First-principles data

Ti₃O (No. 149)
functional: r²SCAN
nearest neighbours (Ti–O): 2.11 Å

Na2UTe3 (C2/m)
functional: r2SCAN+rVV10
nearest neighbours (U–Te): 3.06 Å
nearest neighbours (Na–Te): 3.13 Å

AgCuF3 (Imma)
functional: r²SCAN
nearest neighbours (Cu–F): 2.00 Å
nearest neighbours (Ag–F): 2.37 Å

Li₄Mn₅O₁₀ (No. 2)
functional: r2SCAN+U
nearest neighbours (Mn–O): 1.88 Å
nearest neighbours (Li–O): 2.03 Å